Calculated properties

| formula | space group | case | theory | result | expt. |
|---|---|---|---|---|---|
| cuprous sulfate | P2/c, no. 13 | - | r²SCAN+D3(BJ) | theoretical density 4.239 g/cm³; average nearest-neighbor distance ⟨d_NN⟩ 1.614 Å; a 4.776 Å; b 5.056 Å; unit-cell edge length c 8.213 Å; β (conventional cell) 118.2 deg | Cu2SO4 (Fddd): density = 3.605 g/cm³ |
| Cu3 Nb2 Ti4 | P-3m1, no. 164 | - | DFT-PBEsol | theoretical density 7.069 g/cm³; average nearest-neighbor distance ⟨d_NN⟩ 2.640 Å; a 4.329 Å; unit-cell edge length c 8.218 Å; average Cu-site bond length (first coordination sphere) 2.812 Å | - |
| Al12 Cu1 Rh1 | R-3, no. 148 | - | DFT-r2SCAN | theoretical density 3.847 g/cm³; average nearest-neighbor distance ⟨d_NN⟩ 2.718 Å; a 7.324 Å; unit-cell edge length c 13.66 Å; mean distance between the rhodium site and the 12 closest atoms 2.741 Å | - |
| BaSrCr4O8 | P-31m | - | DFT-r2SCAN | theoretical density 4.464 g/cm³; average nearest-neighbor distance ⟨d_NN⟩ 1.989 Å; a 5.446 Å; unit-cell edge length c 8.123 Å; mean distance between the chromium site and the 4 closest atoms 1.870 Å | - |
| ordered KTa0.5Nb0.5O3 | Fm-3m, no. 225 | - | DFT-r2SCAN | theoretical density 5.842 g/cm³; average nearest-neighbor distance ⟨d_NN⟩ 2.161 Å; a 7.987 Å; closest interatomic contact involving niobium 1.998 Å | - |
| As1 Cu1 Fe1 Sb1 Se6 | R3, no. 146 | - | DFT-PBEsol | theoretical density 6.142 g/cm³; average nearest-neighbor distance ⟨d_NN⟩ 2.399 Å; a 6.491 Å; unit-cell edge length c 17.56 Å; mean distance between the selenium site and the 2 closest atoms 2.403 Å | - |
| Ga1 La1 Mg1 | P6_3/mmc, no. 194 | - | DFT-r2SCAN | theoretical density 4.967 g/cm³; average nearest-neighbor distance ⟨d_NN⟩ 2.971 Å; a 4.783 Å; unit-cell edge length c 7.861 Å; mean distance between the magnesium site and the 3 closest atoms 2.761 Å | - |
| As5 Ce1 | P2_1/m, no. 11 | - | DFT-PBEsol | theoretical density 6.618 g/cm³; average nearest-neighbor distance ⟨d_NN⟩ 2.551 Å; a 4.701 Å; b 10.15 Å; unit-cell edge length c 5.804 Å; β (conventional cell) 111.2 deg | - |
| magnesium scandium sulfide thiospinel | - | under uniaxial strain of +1.5% in the [001] direction | DFT-PBEsol | theoretical density 2.709 g/cm³; average nearest-neighbor distance ⟨d_NN⟩ 2.476 Å; shortest Sc–neighbor distance in the first coordination shell 2.563 Å; first-shell Sc bond distance (max.) 2.574 Å; mean lateral strain ε_lat -0.611 % | - |
| Sc2Hf2Pd9Pt3 | Cm | - | DFT-r2SCAN | theoretical density 13.08 g/cm³; average nearest-neighbor distance ⟨d_NN⟩ 2.796 Å; a 7.955 Å; b 7.956 Å; unit-cell edge length c 8.916 Å; β (conventional cell) 116.4 deg | - |
| Cd4SSeTe2 | Fmm2 | - | DFT-PBEsol | theoretical density 5.613 g/cm³; average nearest-neighbor distance ⟨d_NN⟩ 2.629 Å | - |
| Au9 Ni1 Ta2 | P4/mmm, no. 123 | - | DFT-PBEsol | theoretical density 18.22 g/cm³; average nearest-neighbor distance ⟨d_NN⟩ 2.810 Å; a 4.168 Å; unit-cell edge length c 11.51 Å; mean distance between the gold site and the 12 closest atoms 2.871 Å | - |
| Al2 Bi1 La1 O6 | Imm2, no. 44 | - | DFT-r2SCAN | theoretical density 7.538 g/cm³; average nearest-neighbor distance ⟨d_NN⟩ 1.985 Å; a 5.371 Å; b 7.542 Å; unit-cell edge length c 5.414 Å; mean distance between the aluminum site and the 6 closest atoms 1.909 Å | - |
| Ag2 Mg1 O2 Se2 Sr2 | I4/mmm, no. 139 | - | DFT-r2SCAN | theoretical density 6.044 g/cm³; average nearest-neighbor distance ⟨d_NN⟩ 2.498 Å; a 4.122 Å; unit-cell edge length c 19.57 Å; mean distance between the magnesium site and the 4 closest atoms 2.061 Å | - |
| PoCl2 | P4/mmm | started as Pmmm | DFT-r2SCAN | theoretical density 5.496 g/cm³; average nearest-neighbor distance ⟨d_NN⟩ 3.019 Å; a 5.022 Å; unit-cell edge length c 3.353 Å; closest interatomic contact involving polonium 3.019 Å | PoCl2 (Pmmm): density = 6.5 g/cm³ |
| ordered Hg0.8Zn0.2Se0.2Te0.8 | I-4m2, no. 119 | - | DFT-PBEsol | theoretical density 7.545 g/cm³; average nearest-neighbor distance ⟨d_NN⟩ 2.725 Å; a 4.496 Å; unit-cell edge length c 31.73 Å; mean distance between the mercury site and the 4 closest atoms 2.776 Å | - |
| RhCoAl2 | Pm-3m | - | DFT-PBEsol | theoretical density 7.324 g/cm³; average nearest-neighbor distance ⟨d_NN⟩ 2.480 Å; a 5.806 Å | - |
| Ag1 Co4 Ni1 | P-6m2, no. 187 | - | DFT-r2SCAN | theoretical density 9.392 g/cm³; average nearest-neighbor distance ⟨d_NN⟩ 2.445 Å; a 2.558 Å; unit-cell edge length c 12.55 Å; mean distance between the silver site and the 12 closest atoms 2.678 Å | - |
| USnS | P4/nmm | - | DFT-PBEsol | theoretical density 10.08 g/cm³; average nearest-neighbor distance ⟨d_NN⟩ 2.721 Å; a 3.924 Å; unit-cell edge length c 8.315 Å; mean distance between the tin site and the 4 closest atoms 2.775 Å | - |
| NiPdSi | P4/nmm | - | DFT-r2SCAN | theoretical density 7.775 g/cm³; average nearest-neighbor distance ⟨d_NN⟩ 2.351 Å; a 3.923 Å; unit-cell edge length c 5.362 Å; mean distance between the nickel site and the 4 closest atoms 2.294 Å | - |
| CClF3 | Cmc21 | - | HSE06+D3 | theoretical density 2.054 g/cm³; average nearest-neighbor distance ⟨d_NN⟩ 1.414 Å | - |
| Ce2 Li1 O6 Os1 | P2_1/c, no. 14 | - | DFT-PBEsol | theoretical density 8.324 g/cm³; average nearest-neighbor distance ⟨d_NN⟩ 2.056 Å; a 5.230 Å; b 5.860 Å; unit-cell edge length c 9.113 Å; β (conventional cell) 125.0 deg | - |
| Ta1 Ti1 W4 | C2/m, no. 12 | - | DFT-r2SCAN | theoretical density 16.40 g/cm³; average nearest-neighbor distance ⟨d_NN⟩ 2.730 Å; a 10.17 Å; b 3.179 Å; unit-cell edge length c 6.354 Å; β (conventional cell) 108.2 deg | - |
| Ba1 F6 In1 V1 | P312, no. 149 | - | DFT-HSE06 | theoretical density 3.780 g/cm³; average nearest-neighbor distance ⟨d_NN⟩ 2.125 Å; a 6.225 Å; unit-cell edge length c 5.460 Å; mean distance between the barium site and the 6 closest atoms 2.571 Å | - |